amorphous ternary oxide containing indium and gallium in a mole ratio of 2 to 1, O atom (bonded to 1 In and 2 Ga; 2.31 Å from the defect) at an O vacancy (charge +2; the missing O was bonded to 3 In and 1 Ga; nearest metals In at 2.4 Å, Ga at 2.5 Å, In at 2.5 Å, In at 2.6 Å and Ga at 3.3 Å) / r2SCAN (remark: not checked against measurements; a learned potential made the glass; includes a lasting rearrangement of the glass; without the cell's charged background, about 0.2 eV higher per unit of positive charge; with the core hole its sign may differ) / initial-state oxygen 1s core-electron binding energy minus its mean value in the film without defects: 0.37 eV / O 1s binding energy shift without final-state effects, relative to the same atom in the absence of the defect: 0.53 eV
In-Ga-Zn oxide (amorphous, 1:1:2 metal atomic ratio), O atom (bonded to 2 In and 1 Ga; 2.80 Å from the defect) at an O vacancy holding one H (charge -1; as H on metal; the missing O was bonded to 2 In and 2 Zn; nearest metals Zn at 1.9 Å, In at 2.1 Å, Zn at 2.7 Å, In at 3.0 Å and Ga at 3.2 Å) / r2SCAN (remark: not checked against measurements; a learned potential made the glass; metals trap two of the electrons, and in HSE06 such forms are almost never as stable as charge +1; without the cell's charged background, about 0.2 eV higher per unit of positive charge; with the core hole its sign may differ) / initial-state oxygen 1s core-electron binding energy minus its mean value in the film without defects: 0.15 eV / O 1s binding energy shift without final-state effects, relative to the same atom in the absence of the defect: 0.36 eV
In-Ga-Zn oxide (amorphous, 2:1:2 metal atomic ratio), O atom (bonded to 4 In; to 3 In without the defect; 3.16 Å from the defect) at an O vacancy with one H 2.9 Å away (charge -1; as H on metal; the missing O was bonded to 2 Ga and 1 Zn; the metals nearest to the vacant site are In at 2.1 Å, In at 2.1 Å, Zn at 2.2 Å, Zn at 3.3 Å and Ga at 3.4 Å) / r2SCAN (remark: not checked against measurements; a learned potential made the glass; it may ionize in a larger cell; metals trap two of the electrons, and in HSE06 such forms are almost never as stable as charge +1; includes a lasting rearrangement of the glass; without the cell's charged background, about 0.2 eV higher per unit of positive charge; with the core hole its sign may differ) / initial-state oxygen 1s core-electron binding energy minus its mean value in the film without defects: -0.29 eV / O 1s binding energy shift without final-state effects, relative to the same atom in the absence of the defect: -0.09 eV
amorphous ternary oxide containing gallium and zinc in a mole ratio of 1 to 5, O atom (bonded to 4 Zn; 3.72 Å from the defect) at an O vacancy (charge +2; the missing O was bonded to 1 Ga and 3 Zn; nearest metals Zn at 1.8 Å, Zn at 2.1 Å, Zn at 2.3 Å, Ga at 2.5 Å and Zn at 3.2 Å) / r2SCAN (remark: not checked against measurements; a learned potential made the glass; without the cell's charged background, about 0.2 eV higher per unit of positive charge; with the core hole its sign may differ) / initial-state oxygen 1s core-electron binding energy minus its mean value in the film without defects: -0.29 eV / O 1s binding energy shift without final-state effects, relative to the same atom in the absence of the defect: -0.05 eV
In-Ga-Zn oxide (amorphous, 4:2:3 metal atomic ratio), O atom (bonded to 2 In and 2 Zn; 2.53 Å from the defect) at an O vacancy holding one H (charge -1; as H on metal; the missing O was bonded to 3 In and 1 Zn; nearest metals In at 2.0 Å, In at 2.0 Å, Zn at 2.3 Å, In at 2.7 Å and Zn at 3.2 Å) / r2SCAN (remark: not checked against measurements; a learned potential made the glass; it may ionize in a larger cell; metals trap two of the electrons, and in HSE06 such forms are almost never as stable as charge +1; without the cell's charged background, about 0.2 eV higher per unit of positive charge; with the core hole its sign may differ) / initial-state oxygen 1s core-electron binding energy minus its mean value in the film without defects: -0.22 eV / O 1s binding energy shift without final-state effects, relative to the same atom in the absence of the defect: 0.04 eV
In-Ga-Zn oxide (amorphous, 1:4:1 metal atomic ratio), O atom (bonded to 1 Ga and 2 Zn; to 2 Ga and 2 Zn without the defect; 2.79 Å from the defect) at interstitial H (charge -1; as a hydroxyl; nearest metals Ga at 2.3 Å, Ga at 2.5 Å, Ga at 2.5 Å, Ga at 2.9 Å and In at 3.3 Å) / r2SCAN (remark: not checked against measurements; a learned potential made the glass; metals trap two of the electrons, and in HSE06 such forms are almost never as stable as charge +1; includes a lasting rearrangement of the glass; without the cell's charged background, about 0.2 eV higher per unit of positive charge; with the core hole its sign may differ) / initial-state oxygen 1s core-electron binding energy minus its mean value in the film without defects: -0.59 eV / O 1s binding energy shift without final-state effects, relative to the same atom in the absence of the defect: -0.35 eV
amorphous ternary oxide containing gallium and zinc in a mole ratio of 1 to 1, O atom (bonded to 1 Ga and 2 Zn; 2.93 Å from the defect) at an O vacancy holding one H (charge +1; as H on metal; the missing O was bonded to 1 Ga and 2 Zn; nearest metals Zn at 2.0 Å, Ga at 2.1 Å, Zn at 2.3 Å, Ga at 2.9 Å and Ga at 3.2 Å) / r2SCAN (remark: not checked against measurements; a learned potential made the glass; without the cell's charged background, about 0.2 eV higher per unit of positive charge; with the core hole its sign may differ) / initial-state oxygen 1s core-electron binding energy minus its mean value in the film without defects: 0.12 eV / O 1s binding energy shift without final-state effects, relative to the same atom in the absence of the defect: 0.27 eV
In-Ga-Zn oxide (amorphous, 1:2:1 metal atomic ratio), O atom (bonded to 4 In; 3.53 Å from the defect) at interstitial H (charge -1; as a hydroxyl; nearest metals Zn at 2.3 Å, Ga at 2.6 Å, In at 2.7 Å, In at 2.7 Å and In at 2.8 Å) / r2SCAN (remark: not checked against measurements; a learned potential made the glass; metals trap two of the electrons, and in HSE06 such forms are almost never as stable as charge +1; includes a lasting rearrangement of the glass; without the cell's charged background, about 0.2 eV higher per unit of positive charge; with the core hole its sign may differ) / initial-state oxygen 1s core-electron binding energy minus its mean value in the film without defects: 0.00 eV / O 1s binding energy shift without final-state effects, relative to the same atom in the absence of the defect: -0.02 eV
amorphous In-Ga oxide (In:Ga = 1:5), O atom (bonded to 3 Ga; 2.74 Å from the defect) at interstitial H (charge -1; as a hydroxyl; nearest metals Ga at 2.5 Å, In at 2.7 Å, Ga at 2.7 Å, Ga at 2.9 Å and Ga at 2.9 Å) / r2SCAN (remark: not checked against measurements; a learned potential made the glass; metals trap two of the electrons, and in HSE06 such forms are almost never as stable as charge +1; without the cell's charged background, about 0.2 eV higher per unit of positive charge; with the core hole its sign may differ) / initial-state oxygen 1s core-electron binding energy minus its mean value in the film without defects: -0.55 eV / O 1s binding energy shift without final-state effects, relative to the same atom in the absence of the defect: 0.00 eV
amorphous ternary oxide containing indium and zinc in a mole ratio of 1 to 1, O atom (bonded to 2 In and 2 Zn; 3.68 Å from the defect) at interstitial H (charge +1; as a hydroxyl; nearest metals Zn at 2.3 Å, Zn at 2.3 Å, Zn at 2.6 Å, Zn at 2.9 Å and In at 3.0 Å) / r2SCAN (remark: not checked against measurements; a learned potential made the glass; without the cell's charged background, about 0.2 eV higher per unit of positive charge; with the core hole its sign may differ) / initial-state oxygen 1s core-electron binding energy minus its mean value in the film without defects: 0.13 eV / O 1s binding energy shift without final-state effects, relative to the same atom in the absence of the defect: -0.01 eV
In-Ga-Zn oxide (amorphous, 1:3:6 metal atomic ratio), O atom (neighbours Ga at 1.84 Å (which has 4 O), Ga at 1.89 Å (4 O), Zn at 2.01 Å (5 O)), undefected host, quenched structure no. 5 / r2SCAN (remark: not checked against measurements; a learned potential made the glass) / initial-state oxygen 1s core-electron binding energy minus its mean value in the film without defects: 0.18 eV
amorphous InGaZnO4 of low density (5.24 g/cm³), O atom (bonded to 2 Ga and 1 Zn; 2.99 Å from the defect) at an O vacancy holding two H (charge 0; as two H on metals; the missing O was bonded to 1 In, 1 Ga and 1 Zn; nearest metals Ga at 1.7 Å, Zn at 2.0 Å, In at 2.6 Å, Zn at 3.0 Å and In at 3.6 Å) / r2SCAN (remark: not checked against measurements; a learned potential made the glass; includes a lasting rearrangement of the glass; with the core hole its sign may differ) / initial-state oxygen 1s core-electron binding energy minus its mean value in the film without defects: -0.16 eV / O 1s binding energy shift without final-state effects, relative to the same atom in the absence of the defect: -0.11 eV
In-Ga-Zn oxide (amorphous, 3:1:1 metal atomic ratio), O atom (bonded to 1 In and 2 Ga; 2.93 Å from the defect) at interstitial H (charge -1; as a hydroxyl; nearest metals In at 2.7 Å, In at 2.7 Å, In at 2.7 Å, In at 2.8 Å and Ga at 3.1 Å) / r2SCAN (remark: not checked against measurements; a learned potential made the glass; metals trap two of the electrons, and in HSE06 such forms are almost never as stable as charge +1; includes a lasting rearrangement of the glass; without the cell's charged background, about 0.2 eV higher per unit of positive charge; with the core hole its sign may differ) / initial-state oxygen 1s core-electron binding energy minus its mean value in the film without defects: 0.15 eV / O 1s binding energy shift without final-state effects, relative to the same atom in the absence of the defect: -0.09 eV
In-Ga-Zn oxide (amorphous, 2:1:1 metal atomic ratio), O atom (bonded to 3 In and 1 Ga; 2.55 Å from the defect) at an O vacancy holding one H (charge -1; as H on metal; the missing O was bonded to 1 In, 2 Ga and 1 Zn; nearest metals Ga at 1.6 Å, Ga at 1.6 Å, Zn at 2.1 Å, In at 2.1 Å and In at 3.7 Å) / r2SCAN (remark: not checked against measurements; a learned potential made the glass; it may ionize in a larger cell; metals trap two of the electrons, and in HSE06 such forms are almost never as stable as charge +1; without the cell's charged background, about 0.2 eV higher per unit of positive charge; with the core hole its sign may differ) / initial-state oxygen 1s core-electron binding energy minus its mean value in the film without defects: 0.04 eV / O 1s binding energy shift without final-state effects, relative to the same atom in the absence of the defect: 0.05 eV
amorphous ternary oxide containing gallium and zinc in a mole ratio of 1 to 2, O atom (bonded to 1 Ga and 3 Zn; 3.46 Å from the defect) at interstitial H (charge -1; as a hydroxyl; nearest metals Ga at 2.4 Å, Zn at 2.4 Å, Zn at 2.5 Å, Zn at 2.6 Å and Zn at 2.7 Å) / r2SCAN (remark: not checked against measurements; a learned potential made the glass; metals trap two of the electrons, and in HSE06 such forms are almost never as stable as charge +1; without the cell's charged background, about 0.2 eV higher per unit of positive charge; with the core hole its sign may differ) / initial-state oxygen 1s core-electron binding energy minus its mean value in the film without defects: 0.90 eV / O 1s binding energy shift without final-state effects, relative to the same atom in the absence of the defect: 0.60 eV
amorphous In2O3, O atom (bonded to 4 In; 2.74 Å from the defect) at an O vacancy with one H 3.8 Å away (charge -1; as H on metal; the missing O was bonded to 3 In; the metals nearest to the vacant site are In at 1.8 Å, In at 1.9 Å, In at 2.2 Å, In at 3.5 Å and In at 3.5 Å) / r2SCAN (remark: not checked against measurements; a learned potential made the glass; it may ionize in a larger cell; metals trap two of the electrons, and in HSE06 such forms are almost never as stable as charge +1; without the cell's charged background, about 0.2 eV higher per unit of positive charge; with the core hole its sign may differ) / initial-state oxygen 1s core-electron binding energy minus its mean value in the film without defects: 0.46 eV / O 1s binding energy shift without final-state effects, relative to the same atom in the absence of the defect: -0.07 eV
amorphous ternary oxide containing gallium and zinc in a mole ratio of 5 to 1, O atom (bonded to 3 Ga; 2.64 Å from the defect) at an O vacancy holding one H (charge -1; as H on metal; the missing O was bonded to 3 Ga; nearest metals Ga at 1.6 Å, Ga at 1.7 Å, Ga at 2.2 Å, Ga at 3.2 Å and Ga at 3.3 Å) / r2SCAN (remark: not checked against measurements; a learned potential made the glass; metals trap two of the electrons; without the cell's charged background, about 0.2 eV higher per unit of positive charge; with the core hole its sign may differ) / initial-state oxygen 1s core-electron binding energy minus its mean value in the film without defects: 0.46 eV / O 1s binding energy shift without final-state effects, relative to the same atom in the absence of the defect: -0.13 eV
amorphous ternary oxide containing indium and gallium in a mole ratio of 1 to 1, O atom (neighbours Ga at 1.86 Å (which has 4 O), Ga at 1.95 Å (4 O), In at 2.06 Å (6 O); 2.61 Å from the defect) at an O vacancy holding two H (charge 0; as two H on metals; the missing O was bonded to 2 In and 1 Ga; nearest metals Ga at 1.7 Å, In at 2.2 Å, In at 2.2 Å, In at 3.6 Å and Ga at 3.7 Å) / r2SCAN (remark: not checked against measurements; a learned potential made the glass; with the core hole its sign may differ) / initial-state oxygen 1s core-electron binding energy minus its mean value in the film without defects: -0.30 eV / O 1s binding energy shift without final-state effects, relative to the same atom in the absence of the defect: -0.32 eV
amorphous ternary oxide containing indium and zinc in a mole ratio of 1 to 5, O atom (bonded to 1 In and 3 Zn; 3.80 Å from the defect) at interstitial H (charge +1; as a hydroxyl; nearest metals Zn at 2.3 Å, Zn at 2.4 Å, Zn at 2.8 Å, Zn at 2.8 Å and Zn at 2.8 Å) / r2SCAN (remark: not checked against measurements; a learned potential made the glass; without the cell's charged background, about 0.2 eV higher per unit of positive charge; with the core hole its sign may differ) / initial-state oxygen 1s core-electron binding energy minus its mean value in the film without defects: -0.32 eV / O 1s binding energy shift without final-state effects, relative to the same atom in the absence of the defect: 0.02 eV
In-Ga-Zn oxide (amorphous, 5:1:3 metal atomic ratio), O atom (bonded to 4 In; 2.97 Å from the defect) at interstitial H (charge +1; as a hydroxyl; nearest metals Zn at 2.6 Å, In at 2.6 Å, In at 2.7 Å, In at 2.7 Å and In at 2.8 Å) / r2SCAN (remark: not checked against measurements; a learned potential made the glass; without the cell's charged background, about 0.2 eV higher per unit of positive charge; with the core hole its sign may differ) / initial-state oxygen 1s core-electron binding energy minus its mean value in the film without defects: 0.47 eV / O 1s binding energy shift without final-state effects, relative to the same atom in the absence of the defect: 0.08 eV
amorphous In-Ga-Zn oxide (In:Ga:Zn = 2:1:3), O atom (bonded to 2 Ga and 1 Zn; 2.73 Å from the defect) at interstitial H (charge -1; as a hydroxyl; nearest metals Zn at 2.5 Å, Zn at 2.5 Å, In at 2.7 Å, Ga at 2.7 Å and Zn at 3.2 Å) / r2SCAN (remark: not checked against measurements; a learned potential made the glass; it may ionize in a larger cell; metals trap two of the electrons, and in HSE06 such forms are almost never as stable as charge +1; without the cell's charged background, about 0.2 eV higher per unit of positive charge; with the core hole its sign may differ) / initial-state oxygen 1s core-electron binding energy minus its mean value in the film without defects: 0.07 eV / O 1s binding energy shift without final-state effects, relative to the same atom in the absence of the defect: -0.03 eV
amorphous ternary oxide containing indium and gallium in a mole ratio of 3 to 1, O atom (neighbours In at 2.02 Å (which has 4 O), In at 2.12 Å (5 O), In at 2.13 Å (6 O); 3.0 Å from the defect) at an O vacancy holding one H (charge +1; as H on metal; the missing O was bonded to 3 In and 1 Ga; nearest metals In at 2.0 Å, In at 2.4 Å, Ga at 2.5 Å, In at 2.6 Å and In at 2.8 Å) / r2SCAN (remark: not checked against measurements; a learned potential made the glass; includes a lasting rearrangement of the glass; without the cell's charged background, about 0.2 eV higher per unit of positive charge; with the core hole its sign may differ) / initial-state oxygen 1s core-electron binding energy minus its mean value in the film without defects: -0.30 eV / O 1s binding energy shift without final-state effects, relative to the same atom in the absence of the defect: -0.71 eV
In-Ga-Zn oxide (amorphous, 1:1:4 metal atomic ratio), O atom (bonded to 1 In and 3 Zn; 3.42 Å from the defect) at interstitial H (charge -1; as a hydroxyl; nearest metals Zn at 2.5 Å, Zn at 2.5 Å, Zn at 2.5 Å, Zn at 2.8 Å and Ga at 3.2 Å) / r2SCAN (remark: not checked against measurements; a learned potential made the glass; it may ionize in a larger cell; metals trap two of the electrons, and in HSE06 such forms are almost never as stable as charge +1; without the cell's charged background, about 0.2 eV higher per unit of positive charge; with the core hole its sign may differ) / initial-state oxygen 1s core-electron binding energy minus its mean value in the film without defects: -0.24 eV / O 1s binding energy shift without final-state effects, relative to the same atom in the absence of the defect: -0.01 eV
amorphous ternary oxide containing indium and zinc in a mole ratio of 5 to 1, O atom (bonded to 2 In and 2 Zn; 2.64 Å from the defect) at interstitial H (charge +1; as a hydroxyl; nearest metals Zn at 2.3 Å, Zn at 2.3 Å, In at 2.5 Å, In at 2.6 Å and In at 2.7 Å) / r2SCAN (remark: not checked against measurements; a learned potential made the glass; without the cell's charged background, about 0.2 eV higher per unit of positive charge; with the core hole its sign may differ) / initial-state oxygen 1s core-electron binding energy minus its mean value in the film without defects: 0.01 eV / O 1s binding energy shift without final-state effects, relative to the same atom in the absence of the defect: 0.07 eV